compound; space group; case; theory; result
PbTiO3; R3m; on the lattice of BaTiO3; PBEsol; "mean distance to the nearest neighbour 1.989 Å; mean distance from the Pb site to its 12 nearest neighbours 2.854 Å"
ScAl3O6; R3; -; PBEsol; bulk modulus 218 GPa